DFT results

When the first transition state in the aqueous cleavage of the In-O bond of In(OH)2(H2O)-OSi(OH)3 (a cluster model of a silicate of In) by HF (3 further explicit waters, etchant at 1 mol/L, a path on which the metal first binds the new group; at this point: In-F forms) is calculated with ωB97M-V/SMD//B3LYP-D4, the Wiberg bond order of the In–F bond being formed is 0.14. When the first transition state in the aqueous cleavage of the In-O bond of In(OH)2(H2O)-OZn(OH)(H2O)2 (a cluster model of an oxide of In, Ga, Zn or Sn, such as IGZO or ITO) by HF (3 further explicit waters, etchant at 1 mol/L, a path on which the metal first binds the new group; at this point: In-F forms) is calculated with ωB97M-V/SMD//B3LYP-D4, the Wiberg bond order of the In–F bond being formed is 0.12.